Calculations on the Au-Pd compound Au5Pd (space group P4/mmm) with LDA yield a density of states within about 0.2 eV of the Fermi level of 0.330 states/eV per atom.